V9ZrHf2 (R-3m) by r2SCAN meta-GGA => computed band gap 0.00 eV
SnU3Cs3S8 (R-3m) by HSE06 hybrid DFT => computed band gap 0.74 eV
AlAgLa2Te5 (Cmc21) by HSE06 hybrid DFT => computed band gap 1.25 eV
C11H14N2O3 (P1) by HSE06 hybrid DFT => computed band gap 3.44 eV
AuAg2SiTe4 (I-42m) by r2SCAN+rVV10 => computed band gap 0.00 eV
Ti4RhN2 (Cmcm) by r2SCAN meta-GGA => computed band gap 0.00 eV
GaYO3 (R-3c) by r2SCAN meta-GGA => computed band gap 4.94 eV
SnCoMgO4 (Imma) by HSE06 hybrid DFT => computed band gap 2.88 eV
C8H7CuIN3 (P-1) by HSE06 hybrid DFT => computed band gap 2.61 eV
Al6Fe6Sc (Immm) by r2SCAN meta-GGA => computed band gap 0.00 eV
Co2CuO4 (Cm) by r2SCAN+U => computed band gap 0.82 eV; vs measured: Co2CuO4 (spinel, Fd-3m): optical gap 1.38 eV (powder, direct transition, 32 nm crystallites, diffuse reflectance)
2H-MnBaO3 (P63/mmc) by GW (G0W0 from r2SCAN) => computed band gap 3.94 eV
CdCs2Br3Cl (Immm) by HSE06 hybrid DFT => computed band gap 3.77 eV
Cr2O9P2 (Pnma) by HSE06 hybrid DFT => computed band gap 0.54 eV
TiVCl6 (P-31m) by HSE06 hybrid DFT => computed band gap 1.47 eV
Ba4GeI4 (C2/m) by HSE06 hybrid DFT => computed band gap 0.76 eV